{"compound": "initially bare Al(111), then modified (added F: 29.0 per nm²)", "system": "recoil ejection of Al from the surface, kick along the outward normal to the Al atom, which has 6 Al-F and 3 Al-Al bonds to the surface and lies 0.98 Å below the highest atom, 0.83 nm² cell at 0 K", "method": "r2SCAN molecular dynamics", "remark": "this method missed its lab check on differences between elements' cohesive energies; it probably has to squeeze past another atom", "E_th for recoil ejection [eV]": 22.1, "recoil-threshold to frozen-atom-removal energy ratio": 1.26}
{"compound": "bare TiN(100) modified by 3:1 Cl-for-N replacement (2.8/nm²)", "system": "recoil ejection of Ti from the surface, outward normal kick, Ti site with 1 Ti-N and 4 Ti-Cl bonds to the surface, 0.48 Å down from the uppermost atom, 0.71 nm² surface cell at 0 K", "method": "r2SCAN molecular dynamics", "remark": "not checked against measurements; the free atom's calculated spin isn't the real one's", "E_th for recoil ejection [eV]": 9.52, "recoil-threshold to frozen-atom-removal energy ratio": 0.97}
{"compound": "hydroxylated monoclinic HfO2(001), with 7.6 bridging OH per nm², then modified (added HF: 0.9 per nm²)", "system": "recoil ejection of HfF from the surface, HfF launched as a whole along the outward normal, its Hf having 6 bonds to surface O and lying 1.90 Å below the outermost atom, 1.06 nm² surface cell, T = 0 K", "method": "r2SCAN molecular dynamics", "remark": "not checked against measurements; it probably comes clear as an ion, and the cost of making it neutral is counted; may be off, as the trajectory didn't conserve energy well; it passes close to another atom; the threshold for a recoil of one of its atoms alone could be quite different", "threshold recoil energy for ejection of Hf as HfFO(OH)2 [eV]": 17.7}